In7P2As2Sb3 [R3m], ε_[0001] = -2.4%, uniaxial
functional: r²SCAN
total energy per atom referenced to zero strain: 4.791 meV atom⁻¹
stress along the uniaxial loading direction (positive for tension): -2.073 GPa

Ti3W5 [Im-3m]
functional: PET-OMAD-S (machine-learned potential)
bulk elastic modulus: 209 GPa